According to r²SCAN shifted to the HSE06 gap, monoclinic KPr(SeO<sub>4</sub>)<sub>2</sub> [P2<sub>1</sub>/c] has a n(0) of 1.73, an electronic contribution to the dielectric constant of 2.98, a n(589 nm) of 1.75, a zero-frequency electronic birefringence Δn(0) of 0.055, an optical birefringence at 589 nm of 0.057 and an Abbe value of 53.
At the r²SCAN+rVV10 level, trigonal CuSb<sub>2</sub> [P-3m1] shows a copper 3d density of states at the Fermi energy per eV per copper atom of 0.11, an antimony 5s density of states at the Fermi energy per eV per antimony atom of 0.046 and an antimony 5p density of states at the Fermi energy per eV per antimony atom of 0.50.
At the r2SCAN level, Co3Ir2 [R-3m] shows an ε″ (interband, 0.5 eV) of 91, an ε″ (interband, 0.75 eV) of 56, an ε″ (interband, 1 eV) of 51, an ε″ (interband, 1.25 eV) of 45, an ε″ (interband, 1.5 eV) of 41 and an ε″ (interband, 2 eV) of 25.
At the r2SCAN level, rhombohedral SrNi<sub>2</sub>RuGa<sub>4</sub> [R-3m] shows an optical dielectric constant (real part, 633 nm) of -4.8 and an imaginary part of the relative permittivity at 633 nm of 17.